{"formula": "orthorhombic Sc2Se4Sr", "sg": "Cmcm", "xc": "r2SCAN+rVV10", "mean Bader charge (Sr) [e]": 1.51, "mean Bader charge (Sc) [e]": 1.81, "mean Bader charge (Se) [e]": -1.28}
{"formula": "tetragonal CuPd9Ti2", "sg": "P4/mmm", "xc": "r2SCAN", "mean Bader charge (Ti) [e]": 1.60, "mean Bader charge (Pd) [e]": -0.38, "mean Bader charge (Cu) [e]": 0.25}
{"formula": "orthorhombic Ca2Pt3", "sg": "Cmce", "xc": "r2SCAN", "mean Bader charge (Ca) [e]": 1.42, "mean Bader charge (Pt) [e]": -0.95}
{"formula": "cubic In3Pd4Sn", "sg": "Im-3m", "xc": "r2SCAN", "mean Bader charge (Pd) [e]": -0.58, "mean Bader charge (In) [e]": 0.61, "mean Bader charge (Sn) [e]": 0.48}
{"formula": "trigonal AcBeGeH", "sg": "P3m1", "xc": "r2SCAN", "mean Bader charge (Ac) [e]": 1.75, "mean Bader charge (Be) [e]": 1.37, "mean Bader charge (Ge) [e]": -2.27, "mean Bader charge (H) [e]": -0.86}
{"formula": "monoclinic CaIn8Mg2", "sg": "C2/m", "xc": "r2SCAN", "mean Bader charge (Ca) [e]": 1.32, "mean Bader charge (Mg) [e]": 1.40, "mean Bader charge (In) [e]": -0.51}
{"formula": "orthorhombic CoIrO4", "sg": "Cmmm", "xc": "r2SCAN+U", "mean Bader charge (Co) [e]": 1.57, "mean Bader charge (Ir) [e]": 2.18, "mean Bader charge (O) [e]": -0.94}
{"formula": "vacancy-ordered double perovskite rubidium hexachloropalladate", "xc": "r2SCAN+rVV10", "mean Bader charge (Rb) [e]": 0.87, "mean Bader charge (Pd) [e]": 1.04, "mean Bader charge (Cl) [e]": -0.46}
{"formula": "orthorhombic HI3KRb", "sg": "Cmcm", "xc": "r2SCAN+rVV10", "mean Bader charge (Rb) [e]": 0.84, "mean Bader charge (K) [e]": 0.83, "mean Bader charge (H) [e]": 0.09, "mean Bader charge (I) [e]": -0.59}
{"formula": "rhombohedral Ge3PSc8Se4", "sg": "R-3m", "xc": "r2SCAN", "mean Bader charge (Sc) [e]": 1.64, "mean Bader charge (Ge) [e]": -1.87, "mean Bader charge (P) [e]": -1.85, "mean Bader charge (Se) [e]": -1.41}
{"formula": "tetragonal F6K2NaPd", "sg": "I4/mmm", "xc": "r2SCAN", "mean Bader charge (K) [e]": 0.91, "mean Bader charge (Na) [e]": 0.90, "mean Bader charge (Pd) [e]": 1.59, "mean Bader charge (F) [e]": -0.72}
{"formula": "monoclinic CaFO4Ru", "sg": "C2/m", "xc": "r2SCAN", "mean Bader charge (Ca) [e]": 1.67, "mean Bader charge (Ru) [e]": 2.32, "mean Bader charge (O) [e]": -0.79, "mean Bader charge (F) [e]": -0.81}